First-principles data

zircon-type HfSiO4, substitutional Sc on the Hf site (Sc_{Hf}), charge 0, spin 1/2, about C1 symmetry, nucleus: Si with 4 O at 1.59 to 1.67 Å, 1.67 Å from the atom with the most spin by r2SCAN on HSE06 geometries (remark: a lower, rearranged state exists) → site spin magnetisation (Voronoi-cell integration) -0.012 electrons
HfZrO4 in Pc, O–O defect pair (O_{i}–O_{i}), polar orthorhombic phase, Hf and Zr in alternate (001) planes, charge +2, at a 3-fold site of O, C1 symmetry, local vibrational mode: the highest of 3, mainly a stretch of O-O by PBEsol at r2SCAN's lattice (remark: its lab check passed, but had no case like this; the structure may be metastable in r2SCAN) → harmonic wavenumber for a supercell of 96 lattice sites with single-k-point sampling 932 cm-1
reconstructed amorphous InGaZnO4 with OH, plus 5.2 HF per nm², recoil ejection of ZnF from the surface, kick along the outward normal to the group ZnF as a whole with ligands that it shared with its neighbours, which has 3 Zn-O, 1 Zn-F and 1 F-Zn bonds to the surface and whose Zn lies 3.80 Å below the highest atom, 1.16 nm² cell at 0 K by HSE06 on r2SCAN geometries (remark: not checked against measurements; a learned potential made the glass) → energy to remove a neutral ZnF fragment to infinity without any relaxation 8.46 eV
CH3O on Mo(110) with 5.3 preadsorbed Cl atoms per nm², 1.12 nm² cell by rev-vdW-DF2 (remark: this method missed its lab check on clean surfaces) → E_form (ref. CH4(g), H2O(g), H2(g)) -0.12 eV, shift in adsorption energy vs. the clean surface (positive if weaker) 0.41 eV
Ti in P63/mmc, interstitial Cr (Cr_{i}) diffusion by r²SCAN (remark: not checked against measurements; a lower path may be missing; activation energies built on it missed their lab check) → activation energy for migration in the [001] direction 0.07 eV
a-In-Ga-O (cation ratio In:Ga = 1:2), O atom (bonded to 2 In and 2 Ga; 2.76 Å from the defect) at an O vacancy (charge 0; the missing O was bonded to 3 Ga; nearest metals Ga at 1.6 Å, Ga at 2.0 Å, Ga at 2.1 Å, In at 3.3 Å and Ga at 3.4 Å) by r²SCAN (remark: not checked against measurements; a learned potential made the glass; includes a lasting rearrangement of the glass; with the core hole its sign may differ) → ΔE_B(O 1s, initial state) with respect to the pristine-film O average -0.01 eV, initial-state chemical shift of the O 1s XPS binding energy from the same atom's defect-free value 0.28 eV
hydroxylated hexagonal La2O3(0001), with 10.0 OH per nm², etch step HBr(g) → Br (on 2 La) + H (on 1 OH) (HBr splitting its H-Br bond, starting over La and O), 1.20 nm² cell by r2SCAN+rVV10 (remark: not checked against measurements; no saddle was found; the surface has many forms, and lower ones may exist; the surface is metastable, as it has a lower form) → E_act (measured from the beginning of the reaction pathway) 0.00 eV
the reaction Si3H8* → SiH3SiHSiH3* + H* on Ni/Si-terminated NiSi(111) precovered with 1.3 iPr-amd per nm², 1.54 nm² cell, iPr-amd: N,N'-diisopropylacetamidinate by harmonic transition-state theory on optB88-vdW//rev-vdW-DF2 (remark: the same calculation in rev-vdW-DF2 missed its lab check on clean surfaces' barriers; an adsorbed state may be short-lived; only a state on top of the layer, and a chemisorbed one may have been missed; it may split as it lands; a lower path, on which other bonds change too, may exist) → log₁₀ of the forward rate constant k_f (s⁻¹) at 200 °C 6.0, log₁₀ of the forward rate constant k_f (s⁻¹) at 300 °C 7.0, log₁₀ of the forward rate constant k_f (s⁻¹) at 400 °C 7.7
clean Ge(100)-p(2×2) with buckled dimers, B atom (bonded to 3 Cl, and to Ge of the surface) of intact adsorbed BCl3, coverage 0.78 per nm² by r2SCAN ΔSCF on r2SCAN+rVV10 geometries (remark: not checked against measurements; partly dissociated, with a bond stretched by over 18%; at best metastable, as a reacted form is lower; less sure, as electrons probably drifted into a level that the hole pulls down) → B 1s XPS peak shift in binding energy, referenced to B with 3 bonded Cl neighbours in BCl3 vapour -3.83 eV, B 1s final-state shift (screening part only) vs. B bonded to 3 Cl in BCl3(g) -2.77 eV
wet-etch step in which H3PO4 in water breaks the Si-O bond of the SiO2 cluster model Si(OH)2F-OSi(OH)3, no further explicit waters, etchant at 1 mol/L, associative path by ωB97M-V/SMD//B3LYP-D4 (remark: this method missed its lab check; the change with temperature is unreliable) → Δ‡G at 80 °C (greatest increase from the reactants or any preceding local minimum) 72.3 kJ mol⁻¹, log10(k_Eyring/s⁻¹) per bond at 80 °C with 1 mol/L etchant 2.2, Δ‡G at 160 °C (greatest increase from the reactants or any preceding local minimum) 88.9 kJ mol⁻¹, log10(k_Eyring/s⁻¹) per bond at 160 °C with 1 mol/L etchant 2.2
4H-SiC in P63mc, P–Cl defect pair (P_{Si}–Cl_{C}), 4H polytype, charge +1, spin 1/2, on the hexagonal site of C and the hexagonal site of Si, about Cs symmetry, nucleus: Si with 3 C at 1.83 Å and 1 Cl at 2.46 Å, with the most spin by PBEsol on HSE06 geometries → site spin magnetisation (Voronoi-cell integration) 0.238 electrons
the reaction HCOOH* → COOH* + H* on Rh(111) precovered with 1.9 (EtCp) per nm², 1.57 nm² cell by harmonic transition-state theory on rev-vdW-DF2 (remark: this method missed its lab check on clean surfaces' barriers; any barrier to entering the layer is left out) → decadic logarithm of the reactive sticking coefficient at 300 °C in the absence of blocking by the layer -2.1